Computed values

Task: estimate the ωB97M-V/SMD//B3LYP-D4 result for oxidised Ti nitride surface cluster TiF<sub>3</sub>-NH<sub>2</sub>, first transition state of aqueous Ti-N bond cleavage by HF (3 further explicit waters, etchant at 1 mol/L, a path on which the metal first binds the new group; at this point: Ti-F forms and H transfer).
Answer: Wiberg bond order between the central Ti and the leaving N 0.40, charge of the central Ti in Knizia's intrinsic atomic orbital scheme 1.64 e and IAO charge on the leaving N -0.79 e

Q: What does ωB97M-V/SMD//B3LYP-D4 give for the fourth transition state in the aqueous cleavage of the Ti-N bond of Ti(OH)3-NH2 (a cluster model of the oxidised surface of a nitride of Ti) by H2O2 (keeping its O-O bond) (3 further explicit waters, etchant at 1 mol/L, a path on which the metal first binds the new group; at this point: Ti-N breaks)?
A: The Wiberg bond order between the central Ti and the leaving N is 0.09.